DFT results

When the (0001) face of Au1 Pt3 in No. 164 is calculated with DFT (r2SCAN), the surface energy per unit area is 1.07 J m-2.
When the (0001) face of N4 Ta9 in No. 166 is calculated with DFT (r2SCAN), the surface energy per unit area is 2.75 J m-2.
We ran DFT (r2SCAN) on the (01-12) surface of AlMo(PO4)3 in R-3 and found that its surface energy per unit area is 0.74 J m-2.
When the (0001) face of Co6 Ge6 Ti1 in No. 191 is calculated with DFT (r2SCAN), the surface energy per unit area is 1.63 J m-2.
We ran DFT (r2SCAN) on the (210) surface of CdZn2F6 in Pbcn and found that its surface energy per unit area is 0.64 J m-2.
When the (1̄11) face of As2 Cs24 Sn7 Te23 in No. 1 is calculated with DFT (r2SCAN), the surface energy per unit area is 0.18 J m-2.
When the (010) face of Br18 Cs6 In1 Pb5 in No. 4 is calculated with r2SCAN+rVV10, the surface energy per unit area is 0.23 J m-2.
When the (100) face of Ba8 Hf3 O24 Ta4 in No. 65 is calculated with DFT (r2SCAN), the surface energy per unit area is 1.22 J m-2.
When the (0001) face of C2 Ge2 Ta3 in No. 166 is calculated with DFT (r2SCAN), the surface energy per unit area is 0.74 J m-2.
We ran DFT (r2SCAN) on the (101) face of Li12 Mo5 O24 Os1 in No. 1 and found that its surface energy per unit area is 0.51 J m-2.
We ran r2SCAN+rVV10 on the (101̄1) face of Ga2 Lu1 O1 S6 Sc1 Sr1 in No. 149 (remark: may be polar) and found that its surface energy per unit area is 0.73 J m-2.
We ran DFT (r2SCAN) on the (111) surface of NiPt7 in Fm-3m and found that its surface energy per unit area is 1.69 J m-2.